Simulation summary

We ran DFT (r2SCAN) on a complex of phosphorus replacing tellurium and interstitial hydrogen in cubic cadmium telluride (charge 0, C3v symmetry, local vibrational mode: the 4th highest of 4) (remark: the structure may be metastable in r2SCAN) and found that its harmonic vibrational frequency is 195 cm-1 and its harmonic frequency with the defect's H replaced by D is 193 cm-1.
We ran ωB97M-V/SMD//B3LYP-D4 with no outer waters on the aqueous conversion of [Te(C4H4O6)(OH)2] (seesaw, singlet, ligand bound by 1 alcohol O and 1 carboxyl O, protonated at alcohol O and carboxyl O) to [Te(C4H4O6)(OH)2(H2O)] (square pyramidal, singlet, ligand bound by 1 alcohol O and 1 carboxyl O, protonated at alcohol O and carboxyl O) (balanced by liquid water; ligand, in any protonation state: L-tartrate) (remark: not checked against measurements) and found that its standard-state Gibbs free energy change (25 °C) is 10.8 kJ/mol.
When a Ga atom (bonded to 4 O; 2.93 Å from the defect) at interstitial H (charge -1; as H on metal; nearest metals Zn at 1.6 Å, Zn at 2.0 Å, Zn at 2.4 Å, Ga at 2.5 Å and Ga at 2.9 Å) in amorphous Ga-Zn-O with Ga:Zn = 1:2 is calculated with DFT (r2SCAN) (remark: such values missed their lab check; a learned potential made the glass; usually not the lowest form at this charge; includes a lasting rearrangement of the glass), the nuclear quadrupole coupling constant C_Q of ⁷¹Ga is 15.2 MHz and the electric-field-gradient (EFG) asymmetry η is 0.78.
When a complex of nitrogen replacing oxygen and nitrogen replacing oxygen in monoclinic hafnium oxide (first O site 4-coordinate by Hf, mean 2.20 Å, second O site 4-coordinate by Hf, mean 2.20 Å, spin-only moments 0 μB (charge 0) and 1 μB (charge -1), charge 0 in a higher-lying local minimum) is calculated with DD-r2SCAN (remark: one charge is never the lowest (negative U)), the ε(0/-) − E_v is 3.05 eV and the E_c − ε(0/-) is 3.53 eV.
When the reaction Hf(C2H5)2* + F* + C2H6(g) → Hf(C2H5)3* + HF(g) at a top Hf atom (originally bonded to 6 F) on amorphous HfOF2 (1.39 nm² cell) is calculated with HSE06-D3(BJ)//r2SCAN+rVV10 (remark: not checked against measurements; one site of one small amorphous model), the ΔE_rxn for the ligand-uptake step is 2.67 eV.
When an O atom (bonded to 3 Ga; 2.58 Å from the defect) at interstitial H (charge -1; as H on metal; nearest metals In at 1.8 Å, Ga at 2.5 Å, Ga at 2.7 Å, Ga at 2.9 Å and Ga at 3.0 Å) in amorphous In-Ga-O with In:Ga = 1:5 is calculated with LAK on r2SCAN geometries (remark: such values missed their lab check; a learned potential made the glass; usually not the lowest form at this charge), the ¹⁷O QCC (C_Q) is 6.02 MHz.
When the Ru-decorated Σ3(112)/[1-10] STGB in fcc-Ir (on Ir sites, solute coverage 5.52 atoms/nm²) is calculated with LAK + Landauer transport (remark: the same calculation in r2SCAN missed its lab check on pure metals' clean boundaries; the solute hardly binds there; the solute's site lies off the boundary plane; may not be converged), the solute-induced increase in specific grain boundary resistance is 0.052 fΩ m², the resistance-area product is 0.655 fΩ m², the mean electron reflectivity is 56.3 % and the G/A (Landauer) is 0.8597 ×10¹⁵ S/m².
When gaseous CHF=CH (name: 2-fluorovinyl radical) is calculated with binary-encounter-Bethe (BEB) theory on G0W0 levels//ωB97X-D3(BJ) (remark: not checked against measurements), the peak position of the electron-impact ionization cross section is 88 eV.
When antimony replacing silicon in sinoite (disilicon dinitride oxide) (spin state with total moment 0 μB for defect charge +1 and 1 μB for defect charge 0) is calculated with DFT (r2SCAN) (remark: such barriers missed their lab check, and real ones can be far lower), the classical hole trapping barrier from configuration-coordinate potential energy curves, defect charge 0 before capture is 0.15 eV and the ΔE_b for h⁺ capture (Marcus), initial charge state 0 is 0.09 eV.
When an ordered monolayer of the carboxylic acid C7HF5O2 (R-COOH → RCOO* + ½ H2, R = pentafluorophenyl) on bare Ni(111) is calculated with r2SCAN+rVV10 on rev-vdW-DF2 geometries (remark: not checked against measurements; a small difference, which magnifies errors), the reaction energy ΔE_r per molecule inserted into the monolayer (from 2.75 to 3.21 molecules/nm², negative if downhill) is -2.9 eV and the reaction energy ΔE_r per molecule inserted into the monolayer (from 3.21 to 3.85 molecules/nm², negative if downhill) is -2.1 eV.
We ran PBEsol ΔSCF on r2SCAN+rVV10 geometries on an F atom (in F2S; bonded to S; F-S 1.63 Å) of reacted SF4 (split into F2S (on Ni) and 2 × F (on Si)) on bare NiSi(010), in the setting Pnma, whose b is the shortest axis (coverage 0.89 per nm²) (remark: its lab check passed, but had no case like this; the thin slab distorts; the surface is metastable, as it has a lower form; other products may be lower) and found that its F 1s BE (vs. E_F, one-point calibration to experiment) is 684.89 eV.
We ran transition-state theory with Eckart tunneling on r2SCAN-D4//ωB97X-D3(BJ) on the protolytic elimination of HCl from MoOCl3 + HCOOH to form MoO(HCOO)Cl2 in the gas phase (remark: the same calculation in ωB97M-V missed its lab check on rates; overstated, as the saddle lies below the reactants) and found that its log10 k_HPL at 100 °C (k in cm³/molecule/s) is -14.1, its log10 k_HPL at 200 °C (k in cm³/molecule/s) is -14.3, its log10 k_HPL at 300 °C (k in cm³/molecule/s) is -14.4 and its log10 k_HPL at 400 °C (k in cm³/molecule/s) is -14.5.
We ran r2SCAN on rescaled PBEsol geometries on a self-supporting film (orientation (111), thickness 1.13 nm) of cubic platinum in Fm-3m (5 atomic planes, ordered array of 7.5 F adatoms per nm² on the upper surface) and found that its density of states at the Fermi energy per conductor atom is 2.10 states/(eV atom).
We ran r2SCAN+rVV10//rev-vdW-DF2 on Al(CH3CH(CH2)CH3)2(CH3O) adsorbed on Al-terminated D023-ZrAl3(110) (remark: the same calculation in rev-vdW-DF2 missed its lab check on binding energies; some starts fell apart, so it may be short-lived) and found that its ΔG_ads (harmonic approximation, 200 °C, 10 Pa) is -0.87 eV, its ΔG_ads (harmonic approximation, 300 °C, 10 Pa) is -0.56 eV and its ΔG_ads (harmonic approximation, 400 °C, 10 Pa) is -0.24 eV.
We ran transition-state theory on rev-vdW-DF2//r2SCAN+rVV10 on the reaction C2H5* + H* → C2H6(g) (recombinative desorption) at two neighbouring top atoms (In-C2H5 and In-H) on otherwise H-terminated InN(0001) (θ_H = 0.75 ML, cell area 1.30 nm²) (remark: r2SCAN+rVV10 missed its lab check on barriers) and found that its log10(k/s⁻¹) at 400 °C is 1.6, its log10(k/s⁻¹) at 550 °C is 3.7 and its log10(k/s⁻¹) at 700 °C is 5.2.
When the reaction SiH4* + F* → SiH3* + HF* on Si-terminated tetragonal MoSi2(112) precovered with 9.7 F per nm² (1.24 nm² of surface per periodic cell) is calculated with harmonic transition-state theory on RPBE//rev-vdW-DF2 (remark: the surface itself rearranges; the layer rearranges into a higher form than its reference, and a lower one may exist; may include a further rebuilding of the surface), the 200 °C forward rate constant per site at unit coverages, log10(k/s⁻¹) is -13.0, the 300 °C forward rate constant per site at unit coverages, log10(k/s⁻¹) is -8.6, the 400 °C forward rate constant per site at unit coverages, log10(k/s⁻¹) is -5.6 and the log10 of the site-normalized backward rate constant in s⁻¹ at unit coverages, 300 °C is -1.3.